{"compound": "rhombohedral B6 Hf1 Y2", "space_group": "R-3m", "method": "PET-OMAD-S (machine-learned potential)", "bulk elastic modulus [GPa]": 180}
{"compound": "PdAuSnSb", "space_group": "P3m1", "method": "r2SCAN meta-GGA", "formation enthalpy [eV atom⁻¹]": -0.28}
{"compound": "marcasite-type RuP2", "space_group": "Pnnm", "method": "PET-MAD-S 1.6 (machine-learned potential)", "directionally averaged lattice thermal conductivity κL at 300 K [W/m-K]": 23.20, "direction-averaged lattice contribution to the thermal conductivity at 300 K with every element isotopically pure [W/m-K]": 24.60}
{"compound": "B1 CdSe", "method": "AM05", "remark": "doubtful: it includes the strain energy of another functional's geometry", "total energy per atom referenced to the wurtzite (B4) structure [meV/atom]": 128.9}